DFT results

GeS5ScSr2 (space group Cmc2_1) by HSE06 => calculated band gap 0.00 eV
Li2MoO6Te (space group P2_1/c) by HSE06 => calculated band gap 4.26 eV
intermetallic Mg8Ga3Sn2 (space group Cmmm) by r2SCAN => calculated band gap 0.00 eV
ClI4Pa (space group I4/m) by HSE06 => calculated band gap 2.24 eV
yttrium rhodium silicide (Y4Rh12Si) (space group Im-3m) by r2SCAN => calculated band gap 0.00 eV
magnesium beryllium oxide (MgBeO2) (space group Pna2_1) by HSE06 => calculated band gap 6.55 eV
nickel tantalum telluride (NiTa4Te4) (space group Pbam) by HSE06 => calculated band gap 0.00 eV
potassium cerium magnesium telluride (K2CeMgTe4) (space group P2/m) by r²SCAN+rVV10 => calculated band gap 0.66 eV
CuAu-type CuInS2 by HSE06 => calculated band gap 1.12 eV [lab value: CuInS2 (phase not stated): band gap 1.45 eV (photocathode material)]
CuAl3Se5 (space group P1) by HSE06 => calculated band gap 2.81 eV
copper tin iodide (Cu2SnI4) (space group C2/m) by HSE06 => calculated band gap 2.46 eV
Li3SmS3 (space group R-3) by HSE06 (remark: 4f levels left out) => calculated band gap 3.80 eV
ClCsO6Sb4 (space group P6/mmm) by HSE06 => calculated band gap 3.93 eV
barium chromium titanium oxide (Ba2Cr2Ti4O13) (space group C2/m) by HSE06 => calculated band gap 3.63 eV
lead iron chromium fluoride (PbFeCr2F8) (space group P-1) by HSE06 => calculated band gap 2.92 eV
FFeO (space group Pnma) by HSE06 => calculated band gap 3.97 eV
CaCeN2 (space group I41/amd) by r2SCAN => calculated band gap 1.53 eV
C2CeCsO6 (space group C2/c) by HSE06 => calculated band gap 4.44 eV
AsRhTe (space group Pca2_1) by r2SCAN => calculated band gap 0.61 eV
MoFe4Ru (space group F-43m) by HSE06 => calculated band gap 0.00 eV
calcium bismuth osmium oxide (CaBi2OsO8) (space group P2/m) by r2SCAN => calculated band gap 0.00 eV
Nd3RuO7 (space group Amm2) by HSE06 (remark: 4f levels left out) => calculated band gap 2.53 eV
palladium vanadium telluride (PdVTe2) (space group Pmna) by HSE06 => calculated band gap 0.00 eV
RbNa2Hg2Br7 (space group Imm2) by r²SCAN+rVV10 => calculated band gap 1.11 eV
S8Si2SrY2 (space group Cc) by r2SCAN => calculated band gap 3.19 eV
Br6Fe2H (space group P-1) by r²SCAN+U+rVV10 => calculated band gap 1.51 eV
BiCLa2Mg (space group P4/mmm) by r²SCAN+rVV10 => calculated band gap 0.00 eV
intermetallic La3ScMg (space group C2/m) by r2SCAN => calculated band gap 0.00 eV
thallium scandium vanadium chloride (TlScVCl6) (space group P-31c) by HSE06 => calculated band gap 3.22 eV
GeKPuS3 (space group P2_1/m) by HSE06 => calculated band gap 1.44 eV
intermetallic Gd3Pt2Tl3 (space group P-62m) by r2SCAN => calculated band gap 0.00 eV
CrGeO6W (space group P4_2nm) by r²SCAN+U => calculated band gap 2.18 eV